r²SCAN gives a (011)-oriented surface of Na₂TmWO₄(PO₄) (space group Ibca) (terminated by Na over Tm, from the bulk band edges) (remark: 4f levels left out) an electron affinity of 1.1 eV.
HSE06 predicts that a (010)-oriented surface of sodium strontium orthoborate (space group P2₁/c) (terminated by Na over O, from the bulk band edges) has an electron affinity of -0.6 eV.
HSE06 predicts that the (001) surface of BaCoTeO6 (space group C2) (ending in half a plane of Ba over 3 O, from the bulk band edges) has an electron affinity of 1.6 eV.
HSE06 predicts that a (010)-oriented surface of Ca₂MnVO₆ (space group P2₁/m) (terminated by 2 O over MnV, from the bulk band edges) has an electron affinity of 5.2 eV.
HSE06 predicts that the (101) surface of Ba3Ti2S7 (space group I4/mmm) (ending in half a plane of S over TiS, S and Ba, from the bulk band edges) has an electron affinity of 5.1 eV.
r²SCAN gives the (001) surface of Be2GeSiAs4 (space group I-4) (ending in half a plane of As over BeSi, from the bulk band edges) an electron affinity of 4.7 eV.
r²SCAN gives the (10-11) surface of rhombohedral B4C (space group R-3m) (ending in half a plane of B over B and 2 B, from the bulk band edges) an electron affinity of 4.3 eV.
HSE06 gives a (100)-oriented surface of Bi₂OS₂ (space group C2/m) (terminated by S over Bi, from the bulk band edges) an electron affinity of 3.6 eV.